Calculated properties

r2SCAN predicts that a neutral oxygen vacancy defect in CaMgSiO4 olivine (O-rich chemical potential, lattice site 4c, frac. coords. [0.42, 0.25, 0.25]) has a defect formation energy of 6.2 eV.